FeCo3Ni2Zn2N2 in Fmmm, orthorhombic
functional: PET-OMat-S (machine-learned potential)
E_form: -0.14 eV atom⁻¹

SrCa2PbTeSe3 in Pm, monoclinic
functional: PET-MAD-S 1.6 (machine-learned potential)
bulk elastic modulus: 46 GPa

Mo2IrNi in P4/mmm, tetragonal
functional: DFT-LDA
E_form: -0.17 eV atom⁻¹

SrCuPF in P4/nmm, tetragonal
functional: HSE06 hybrid DFT
bulk elastic modulus: 70 GPa

RbScTe2 in R-3m, rhombohedral
functional: PET-MAD-S 1.6 (machine-learned potential)
C44: 22.54 GPa
Poisson's ratio (Hill): 0.234
polycrystalline longitudinal sound velocity: 3.592 km/s
transverse elastic wave velocity in the polycrystal: 2.116 km/s
Debye temperature (elastic): 215.1 K

MgGa2Se2Te2 in C2, monoclinic, (100) in-plane biaxial strain of +2%
functional: r2SCAN meta-GGA
remark: without LO-TO splitting
ω_max(Γ): 260 cm-1

dimagnesium carbide (Mg2C) in Fm-3m, cubic
functional: BLYP
static k value: 18.0

TaRuN in P4/nmm, tetragonal
functional: PET-OMAD-S (machine-learned potential)
isotropic shear modulus μ (Hill approximation): 154.1 GPa
modulus of elasticity (Hill average): 395.1 GPa
C11: 511.3 GPa
C12: 274.4 GPa
C13: 191.1 GPa
C33: 420.8 GPa

CaTe in Pmmn
functional: DFT (PBEsol)
lowest optical-branch frequency at the BZ center (negative for an imaginary mode): 16.71 cm-1

CsRbLi2BrCl3 in Cm, monoclinic
functional: DFT (PBEsol)
bulk elastic modulus: 18 GPa

ScRhZn4 in F-43m, cubic
functional: DFT-LDA
remark: doubtful
orientationally averaged electronic relative permittivity εr,∞: 30.50
long-wavelength index of refraction (isotropic average): 5.523

Nb2MoAl in Ama2, orthorhombic
functional: PET-MAD-S 1.6 (machine-learned potential)
volume per atom: 16.7 Å³ per atom

IrPd in P4/mmm
functional: N12
Debye temperature (elastic): 359.3 K

Rh2AuAl in P4/mmm, tetragonal
functional: HSE06 hybrid DFT
C44: 132.6 GPa

In5Ga2As3Bi4 in R3m, rhombohedral
functional: r2SCAN+SOC
computed Eg: 0.00 eV

MgGdPtGe2 in I-4m2, tetragonal
functional: HSE06 hybrid DFT
computed Eg: 0.00 eV

Ir3Cu in R-3m, rhombohedral
functional: MACE-MPA-0 (machine-learned potential)
C44: 101.1 GPa
Poisson's ratio (Hill): 0.307
polycrystalline longitudinal sound velocity: 5.143 km/s
transverse elastic wave velocity in the polycrystal: 2.715 km/s
Debye temperature (elastic): 375.1 K

YSnN2 in R-3m, rhombohedral
functional: r2SCAN meta-GGA
volume per atom: 14.6 Å³ per atom

MnFe2Al3 in Cmmm
functional: DFT (PBEsol)
E_form: -0.27 eV atom⁻¹

NbIrPb in F-43m, cubic
functional: DFT-LDA
conduction-band effective mass: 0.23 m₀

In2AlGaS6 in P1, triclinic
functional: DD-PBE0
computed Eg: 2.96 eV

CdSiN2 in R-3m, rhombohedral, fixed CdCN2 cell
functional: DFT-LDA
density of electronic states g(E) within roughly 0.2 eV on either side of the Fermi level: 0.178 states/eV per atom
average electron speed at the Fermi level: 3.079 10⁵ m/s

RhAg4 in I4/m
functional: HSE06 hybrid DFT
computed Eg: 0.00 eV

RbNbSe3 in Cmc2_1, orthorhombic
functional: SevenNet-l3i5 (machine-learned potential)
volume per atom: 30.3 Å³ per atom